Simulation summary

According to r2SCAN, the (100) surface of Bi7Ta3O18 [C2/m] has a surface energy of 0.75 J/m².
According to r2SCAN, a (123̄2) slab of ScZrMnCo₃ [R3m, no. 160] has a surface energy of 2.15 J/m².
According to r2SCAN, a (1 0 1) slab of Ca₂Ga₃ [Fdd2, no. 43] has a surface energy of 0.89 J/m².
According to r2SCAN, a (1 1 1) slab of antiperovskite Co₃InN has a surface energy of 1.47 J/m².
According to r2SCAN, a (0 2 3) slab of Ba₂MgAsP [Cmc2₁, no. 36] (remark: may be polar) has a surface energy of 0.62 J/m².
According to r²SCAN+rVV10, a (1 1 2̄) slab of K₂Sb₄S₇ [C2/c, no. 15] has a surface energy of 0.33 J/m².
According to r2SCAN, a (011̄2) slab of PrTh [R3̄m, no. 166] has a surface energy of 1.00 J/m².
According to r2SCAN, a (0 2 1) slab of ZrCrMn [Pm, no. 6] has a surface energy of 2.07 J/m².
According to r²SCAN+rVV10, a (112̄8) slab of Zr₂NiAs₂ [P6₃/mmc, no. 194] (no spin) has a surface energy of 1.69 J/m².
At the r2SCAN level, the (111) surface of La5Ru3Ga2 [I213] shows a surface energy of 0.96 J/m².
According to r2SCAN, a (5 0 1) slab of ordered W₀.₈Mo₀.₂ [I4/m, no. 87] has a surface energy of 3.60 J/m².
At the r2SCAN level, a (1 0 2̄) slab of BiNb₃O₉ [P2₁/m, no. 11] shows a surface energy of 0.72 J/m².
At the r2SCAN level, a (1 3 1) slab of Li₄SrCu₂ [Cmmm, no. 65] shows a surface energy of 0.58 J/m².
According to r2SCAN, a (1 1 1) slab of Mg₆Pt [Cmcm, no. 63] has a surface energy of 0.90 J/m².
At the r²SCAN+rVV10 level, the (20-1) surface of Sc3CuGe3 [C2/m] shows a surface energy of 1.24 J/m².
According to r2SCAN, a (101̄3) slab of SnB₂O₃F₂ [P31m, no. 157] has a surface energy of 0.57 J/m².